When C₁₀HgMn₂O₁₀ in P1̄ (+4.5% biaxial strain in the (010) plane, other dimensions held) is calculated with r2SCAN+rVV10 (remark: without LO-TO splitting), the ω_max(Γ) is 2128 cm-1.